TaFe (R-3m) by DFT-r2SCAN => largest atomic moment 2.61 μB, magnetisation 0.00 T, size of the spin polarisation at Fermi level 0.00 %, lead of parallel spins over the best other order -29 meV per magnetic atom
Mn3Ir (P63/mmc) by DFT-r2SCAN => largest atomic moment 3.75 μB, magnetisation 0.83 T, size of the spin polarisation at Fermi level 33 %, lead of parallel spins over the best other order -333 meV per magnetic atom [observed: Mn3Ir (phase not stated): ordered moment 2.6 μB (for Mn)]